Simulation summary

DFT-HSE06 run on tetragonal Ga2GeS in I-42d finished: net magnetization = 0.00 Bohr magnetons per atom
DFT-r2SCAN run on trigonal Sr9Pb3O2 in P-3m1 finished: net magnetization = 0.00 Bohr magnetons per atom